Calculated properties

Formula; Symmetry; Case; Functional; Result
FeH5LiTh; C222_1, no. 20; -; hybrid DFT (HSE06); calculated band-gap energy 1.2 eV
B4IrPtV4; Pmmm, no. 47; nonmagnetic calculation; DFT (r2SCAN); formation energy -0.7 eV atom⁻¹
CLu2Se; P6_3/mmc, no. 194; -; r²SCAN+rVV10; density of states at the Fermi energy 0.025 per eV per atom
ScSi6Zr2; Cmcm, no. 63; -; DFT (r2SCAN); "theoretical density 4.35 g/cm^3; E_compound − E_competing phases 11 meV per atom; cohesion energy 5.44 eV atom⁻¹; density of states at the Fermi energy 0.24 per eV per atom"